Formula; Symmetry; Case; Functional; Remark; Result
SnZn3Y4; R-3m, #166; (10-10) facet, 4.4 Å slab; r2SCAN meta-GGA; -; workfunction 3.25 eV
CuLaGe2; Cmcm, #63; (001) facet, 8.4 Å slab; HSE06 hybrid DFT; doubtful: it includes the strain energy of another functional's geometry; surface energy σ 0.97 J/m²
MgSn2O3; Pmmn; sheet, 2 layers; r²SCAN+D3(BJ); -; cleaving energy 0.42 J/m²
Pt5InBi; P4/mmm; neutral Pt vacancy (10-fold site), 28-atom cell, from the pure elements; PET-MAD-S 1.6 (machine-learned potential); -; ΔE_f 0.73 eV
V6PtGa; Pm-3; neutral Pt vacancy, 32-atom cell, from the pure elements; r2SCAN meta-GGA; -; ΔE_f 5.34 eV
Cu2B2S3Se; C2, #5; substitutional palladium on the copper site, substitution level 1/8; r2SCAN meta-GGA; -; substitutional energy 0.93 eV
Rh3ScSi7; R-3c, #167; -; r²SCAN+SOC; -; electronic density of states near the Fermi level (within about 0.4 eV) 0.192 states/eV per atom
Sc2RuNi; Fm-3m; neutral Ni-on-Ru antisite, 32-atom cell; DFT (PBEsol); -; electronic density of states near the Fermi level (within about 0.4 eV) 0.503 states/eV per atom
YBa2S3; C2/m, #12; (010) facet, 12.6 Å slab; HSE06 hybrid DFT; doubtful: it includes the strain energy of another functional's geometry; surface energy σ 0.89 J/m²
NbAgRb2S4; -; (010) slab, around 14 angstroms thick, outermost sulfur swapped out for tellurium; DFT (PBEsol); -; "average distance from each atom to its closest neighbor 2.613 Å; geometric thickness (center to center of the outermost atoms) 13.18 Å; distance from a substituted site to the nearest host atom in the film 2.621 Å"
Mn4ScP2; P4_2/mnm, #136; (001) facet, 9.1 Å slab; DFT-LDA; doubtful; electronic density of states near the Fermi level (within about 0.2 eV) 0.865 states/eV per atom
Al2MgSe4; R-3m, #166; ultrathin sheet, 1 layer thick; r²SCAN+D4; -; ionization potential 5.17 eV
HgSn2PbTe4; P2/m, #10; neutral tellurium-on-tin antisite (site 1 of 2), 32-atom simulation cell; DFT (PBEsol); -; electronic density of states near the Fermi level (within about 0.4 eV) 0.342 states/eV per atom
LiSbS; P2_1/m, #11; -; r2SCAN meta-GGA; -; V/N 23.5 A^3/atom
Cd4S3Se; Pmn2_1, #31; (010) facet, 14.4 Å slab; DFT (PBEsol); -; E_vac − E_CBM 4.61 eV
SnV5; Cmmm, #65; -; mBEEF; doubtful: it includes the strain energy of another functional's geometry; E_form -0.09 eV/atom